First-principles data

| Formula | Space group | System | Theory | Surface energy [J/m2] |
|---|---|---|---|---|
| orthorhombic TiHfGe2Si2(110) surface | F222, no. 22 | d_slab = 6.6 Å | DFT (PBE) | 1.51 |